Computed values

We ran r2SCAN+rVV10//rev-vdW-DF2 on Al(acac)Cl adsorbed on Al/Ru-terminated RuAl(110) (acac: acetylacetonate) (remark: the same calculation in rev-vdW-DF2 missed its lab check; the slab's lower magnetic state isn't used) and found that its E_form (ref. Al(s), CH₄(g), H₂O(g), HCl(g), H₂(g)) is 0.36 eV.